Computed values

crystal & system & method & dTS(Rh-C), breaking bond [angstrom] & magnitude of the imaginary vibrational wavenumber at the saddle point, slab kept rigid [1/cm] & Q_ads^TS (Bader, net) [e] \\
\hline
reaction Rh(CH2CHCHCH2)(Cp)* → Rh(CH2CHCHCH2)* + (Cp)* on Rh(111) precovered with 12.7 H per nm² & in-plane cell area 1.57 nm² & rev-vdW-DF2 & 2.37 & 223 & 0.17 \\